First-principles data

| Crystal | System | Functional | Remark | Shortest bond from adsorbate Si to surface Co [Å] | Cl-Si bond length within the adsorbate [Å] | Si-H bond length within the adsorbate [Å] |
|---|---|---|---|---|---|---|
| SiHCl2 adsorbed on Si-terminated CoSi2(111) precovered with 9.0 Cl per nm² | 1.12 nm² cell | rev-vdW-DF2 | may include a further rebuilding of the surface | 2.35 | 2.10 | 1.49 |